Computed values

We ran r2SCAN ΔSCF on r2SCAN+rVV10 geometries on a surface Al atom (bonded to 3 O, and to Br of the adsorbate; 0.5 Å above the adsorbate-free surface's top heavy atom) beside reacted SiBr4 (split into Br3Si (on Al and O) and Br (on Al)) on clean α-Al2O3(0001) surface (surface coverage 0.73 nm⁻²) (remark: its lab check passed, but had no case like this; other products may be lower) and found that its ΔBE(Al 2p3/2) vs. the substrate peak is -0.81 eV, its initial-state contribution to the substrate-referenced aluminum 2p3/2 binding-energy shift is -0.99 eV and its core-hole screening contribution to the Al 2p3/2 BE shift relative to the substrate signal is 0.18 eV.
When a surface Al atom (bonded to 6 Ru and 3 Al, and to Cl of the adsorbate; level with the adsorbate-free surface's top heavy atom) beside reacted HfCl4 (split into Cl3Hf (on Al and Ru) and Cl (on Al and Ru)) on bare RuAl(110) (coverage 1.00 per nm²) is calculated with RPBE ΔSCF on r2SCAN+rVV10 geometries (remark: its lab check passed, but had no case like this; other products may be lower), the ΔBE(Al 2p3/2) vs. the substrate peak is 0.77 eV.
We ran PBEsol ΔSCF on r2SCAN+rVV10 geometries on a surface Al atom (bonded to 6 Ni and 2 Al, and to F and N of the adsorbate; 0.3 Å above the adsorbate-free surface's top heavy atom) beside reacted NF3 (split into N (on Al and Ni) and 3 × F (on Al)) on clean (110) surface of NiAl (surface coverage 1.08 nm⁻²) (remark: its lab check passed, but had no case like this; other products may be lower) and found that its ΔBE(Al 2p3/2) vs. the substrate peak is 0.63 eV.
We ran HSE06 ΔSCF on r2SCAN+rVV10 geometries on a surface Al atom (bonded to 3 N, and to N of the adsorbate; 0.1 Å below the adsorbate-free surface's top heavy atom) beside reacted SiMe3(NMe2) (split into C4H12NSi (on Al and N) and CH3 (on Al)) on bare AlN(10-10) (coverage 1.08 per nm²) (remark: its lab check passed, but had no case like this; other products may be lower) and found that its ΔBE(Al 2p3/2) vs. the substrate peak is 0.12 eV.